Simulation summary

We ran DFT (PBEsol) on a slab model of the (010) surface of Pt3FeV2 (approximately 11 Å in thickness, {110}-oriented in the parent tetragonal frame, palladium in place of the outermost platinum) (remark: doubtful) and found that its E_vac − EF is 4.5 eV.

We ran DFT (PBEsol) on the (10-10) face of Bi2CuCs5 [No. 166] (9.3 Å thick) and found that its E_vac − EF is 2.0 eV.

We ran optB88-vdW on the (001) surface of Ru5AuGa6 [Immm] (6.4 Å film) and found that its E_vac − EF is 4.8 eV.

We ran DFT (PBEsol) on the (110) face of Ga3PdSc4 [No. 123] (11.7 Å thick) and found that its E_vac − EF is 3.9 eV.

When a slab model of the (0001) surface of Hg3Eu (roughly 8 Å in thickness, outermost Eu sites occupied by Y) is calculated with hybrid DFT (HSE06) (remark: doubtful: this k-mesh is coarse for a metal), the E_vac − EF is 4.1 eV.

We ran DFT (LDA) on the (100) face of FeHf4 [No. 87] (11.5 Å thick) and found that its E_vac − EF is 3.9 eV.

We ran mBEEF on the (110) face of PdMoTiZr [No. 216] (6.8 Å thick) and found that its E_vac − EF is 4.3 eV.

We ran DFT (LDA) on the (110) face of Ag3Br2Cl2 [No. 2] (9.2 Å thick) and found that its E_vac − EF is 6.5 eV.

When the (10-10) surface of Pt3B2 [R-3c] (3.4 Å film) is calculated with MGGAC, the E_vac − EF is 5.0 eV.

When N substituting for S (site 1 of 3) in a sheet of WTaS3Se (substitution level 1/18) is calculated with DFT (PBEsol) (remark: doubtful), the E_vac − EF is 5.6 eV.

We ran PBEsol+SOC on the (010) face of HfFe2Si2 [No. 57] (3.5 Å thick) and found that its E_vac − EF is 4.4 eV.

When a slab model of the (001) surface of Sn3Pd4Mg2 (thickness ≈ 9 Å, indexed as {0001} in the underlying hexagonal cell, Ga substituted for the outermost Sn) is calculated with DFT (PBEsol), the E_vac − EF is 4.7 eV.

We ran hybrid DFT (HSE06) on the (101) face of Ga2MoNb2 [No. 127] (9.3 Å thick) and found that its E_vac − EF is 4.0 eV.

When a free-standing 2D crystal of Ta2BSe2 [No. 166] (N = 3 layers) is calculated with HSE06+D3(BJ) (remark: doubtful), the E_vac − EF is 5.3 eV.

We ran r²SCAN+rVV10 on the (10-11) face of MoTa6 [No. 148] (8.2 Å thick) and found that its E_vac − EF is 4.0 eV.

When the (101) surface of Ru2IrSi3 [P4/mmm] (11.2 Å film) is calculated with optB86b-vdW, the E_vac − EF is 4.9 eV.

We ran BEEF-vdW on a (110) film of MgAgBi (about 12 Å thick) and found that its E_vac − EF is 4.3 eV.

When the (101) face of AuRu4Sc5 [No. 123] (9.4 Å thick) is calculated with HSE12, the E_vac − EF is 3.3 eV.

We ran TASK on the (100) face of SnRuCa [No. 129] (13.5 Å thick) and found that its E_vac − EF is 3.2 eV.

When the (001) face of VScO3 [No. 62] (10.0 Å thick) is calculated with DFT (r2SCAN) (remark: doubtful), the E_vac − EF is 3.6 eV.

When the (11-20) face of Ga4Ni2CoCa [No. 166] (6.0 Å thick) is calculated with hybrid DFT (HSE06), the E_vac − EF is 4.2 eV.

We ran DFT (r2SCAN) on the (100) face of InNi2La2 [No. 127] (11.3 Å thick) and found that its E_vac − EF is 2.6 eV.

We ran DFT (PBEsol) on the (11-20) face of La3GeS2 [No. 164] (4.2 Å thick) and found that its E_vac − EF is 2.6 eV.

When the (0001) face of In6Au7Sb2 [No. 164] (18.7 Å thick) is calculated with DFT (r2SCAN) (remark: doubtful), the E_vac − EF is 4.0 eV.

When the (001) face of RuGeSi [No. 129] (16.1 Å thick) is calculated with DFT (PBEsol), the E_vac − EF is 4.8 eV.

We ran DFT (r2SCAN) on the (11-20) face of VTiN [No. 156] (7.2 Å thick) (remark: doubtful) and found that its E_vac − EF is 3.3 eV.

When the (001) face of La3PSe2 [No. 71] (6.4 Å thick) is calculated with DFT (LDA) (remark: doubtful), the E_vac − EF is 2.9 eV.

We ran BLYP on a slab model of the (101) surface of SnRh2Y3 (~10 Å thick, indexed on the ordered crystal's axes, outermost Rh replaced by Ir) and found that its E_vac − EF is 2.4 eV.

When the (11-20) face of Al2NiSr [No. 160] (10.5 Å thick) is calculated with hybrid DFT (HSE06), the E_vac − EF is 3.5 eV.

When a slab model of the (110) surface of ZnPdMg3 (~9 Å thick, indexed on the ordered crystal's axes, outermost Mg replaced by Cd) is calculated with hybrid DFT (HSE06), the E_vac − EF is 3.8 eV.

When the (010) surface of TaWMo2 [Immm] (9.0 Å film) is calculated with hybrid DFT (HSE06), the E_vac − EF is 4.7 eV.

We ran DFT (PBEsol) on the (100) surface of Ir2Co4Pt [Imm2] (6.5 Å film) and found that its E_vac − EF is 4.7 eV.